Computed values

1. wurtzite GaN (space group P63mc), Mn on Ga's site next to a vacancy of N, charge -1, spin 2, about C1 symmetry, nucleus: Ga with 4 N at 1.92 to 1.96 Å, 5.36 Å from the atom with the most spin: DFT-HSE06 (remark: may be spin-contaminated; the isotropic part lacks core polarization) A<sub>iso</sub>(⁶⁹Ga) -15.3 MHz, ⁶⁹Ga anisotropic hyperfine parameter b (A∥ = a + 2b) -0.48 MHz